Calculated properties

* orthorhombic TcSc3C4 [Immm, No. 71], (112) face: r2SCAN surface energy σ 1.8 J m-2
* orthorhombic GaZn4Pt5 [Cmmm, No. 65], (511) face: r²SCAN+rVV10 surface energy σ 1.6 J m-2
* rhombohedral Ga2CuLi4 [R-3m, No. 166], (20-25) face: r2SCAN surface energy σ 0.8 J m-2
* Ti2GeO6 [Pbcn], (110) surface: r2SCAN surface energy σ 1.1 J m-2